DFT results

InP (indium phosphide), osmium-on-indium substitution, most stable geometry for each charge state
functional: r²SCAN
(0/+) donor level above the valence band: 0.87 eV
pressure coefficient of ε(+1/0) − E_V: -9 meV/GPa
d[E_C − ε(+1/0)]/dP: 94 meV/GPa

GaN (gallium nitride), interstitial nitrogen next to a germanium-on-gallium substitution, N↑ − N↓ equivalent to 1 μB at q = +1 and 0 μB at q = 0
functional: HISS
remark: this method missed its lab check
(0/+) donor level above the valence band: 2.21 eV
(0/+) donor level below the conduction band: 1.85 eV